Simulation summary

formula, symmetry, theory, formation energy [eV/atom]
IrRhZr2, "Pm, #6", r2SCAN, -0.9
C6H16N2S4W, "P-1, #2", r2SCAN+rVV10, -0.3
beta1-InMg3, -, r2SCAN, -0.1
Sn3FeMn2, "Cmmm, #65", r2SCAN, 0.0
YLu7O12, "I212121, #24", r2SCAN, -3.9
SnZn4Ni15, "P4/mmm, #123", r2SCAN, -0.1
Bi2AcNa3Se6, "C2/m, #12", r2SCAN+rVV10, -1.2
La2Cu15Ag2, R-3m, r2SCAN, -0.1